Calculated properties

Task: estimate the HSE06 result for 8H-SiC (space group P63mc) (-2.4% biaxial strain in the (11-20) plane).
Answer: calculated smallest direct gap 3.826 eV, hole mass (harmonic mean over directions) 0.552 m_e, energy relative to the unstrained cell 22.16 meV/atom and mean in-plane stress, positive in tension -14.70 GPa
When unstrained SiC (3C, F-43m) is measured, the smallest direct gap is 6.0 eV (298 K). When unstrained SiC (phase not stated) is measured, the hole mass is 1 m_e.

Task: estimate the GGA-PBEsol result for Ti₄Ag (space group R3̄m, No. 166) (on the lattice of AgAl4).
Answer: density of states within about 0.2 eV of the Fermi level 1.271 states/eV per atom

Q: What does LDA give for FeMn₄Hf₅ (space group P4/mmm, No. 123)?
A: The density of states within about 0.2 eV of the Fermi level is 1.093 states/eV per atom, the largest spin moment on one atom is 0.002 μB and the spin polarisation near the Fermi level is -39.44 %.

Task: estimate the GGA-PBEsol result for RbCaSbCl6 (space group P312).
Answer: shear modulus (Hill average) 4.94 GPa, Young's modulus (Hill average) 13.18 GPa, elastic constant C11 27.10 GPa, elastic constant C12 16.77 GPa and elastic constant C13 9.54 GPa

Q: What does MACE-MPA-0 (machine-learned potential) give for Co₄VTi₃ (space group P4/mmm, No. 123)?
A: The volume is 13.0 Å³ per atom.

Task: estimate the rev-vdW-DF2 result for Ge₄SeTe₃ (space group Pmc2₁, No. 26) (+3% biaxial strain in the (001) plane, other dimensions held).
Answer: energy relative to the unstrained cell 14.58 meV/atom and mean in-plane stress, positive in tension 2.683 GPa

Q: What does PET-OMAD-S (machine-learned potential) give for Al₄Cu₂Ir (space group Cmmm, No. 65)?
A: The volume is 14.3 Å³ per atom.

Q: What does SevenNet-0 (machine-learned potential) give for Sc₂MgSiS₆ (space group R3̄, No. 148)?
A: The lowest optical phonon at the zone centre (negative if imaginary) is 117.4 cm⁻¹.

Task: estimate the r²SCAN result for Mo₄Ti₃ (space group I4/mmm, No. 139).
Answer: density of states within about 0.2 eV of the Fermi level 0.995 states/eV per atom, shear modulus (Hill average) 80.04 GPa, Young's modulus (Hill average) 209.2 GPa, elastic constant C11 359.6 GPa, elastic constant C12 100.0 GPa and elastic constant C13 112.3 GPa

Task: estimate the r²SCAN+D3(BJ) result for C₉H₇N₅ (space group P1̄, No. 2) (at 4.5 GPa).
Answer: electron effective mass 2.65 electron masses

Task: estimate the HSE06 result for Cd₃MgSe₄ (space group C2/m, No. 12).
Answer: formation energy -0.79 eV per atom

Q: What does GGA-PBEsol give for SnNiLa₂O₆ (space group P4/mmm, No. 123) (at 1.5 GPa)?
A: The density of states within about 0.2 eV of the Fermi level is 0.156 states/eV per atom, the spin polarisation near the Fermi level is 9.44 % and the largest spin moment on one atom is 0.431 μB.

Task: estimate the r²SCAN+rVV10 result for Ni₂Ir₂Ru₃ (space group R3̄m, No. 166).
Answer: density of states within about 0.2 eV of the Fermi level 1.208 states/eV per atom

Q: What does RPA@r²SCAN give for 2H-TaS2 (space group P63/mmc)?
A: The energy relative to the P42/mnm structure is -179.0 meV/atom.

Task: estimate the LDA result for SnHgSeTe (space group Amm2, No. 38).
Answer: density of states within about 0.2 eV of the Fermi level 0.389 states/eV per atom

Task: estimate the r²SCAN result for Al₂GaZr (space group P4/mmm, No. 123).
Answer: elastic constant C13 68.29 GPa, elastic constant C33 162.8 GPa, elastic constant C44 64.14 GPa, Poisson's ratio (Hill average) 0.265, longitudinal speed of sound in a polycrystal 5.965 km/s and transverse speed of sound in a polycrystal 3.374 km/s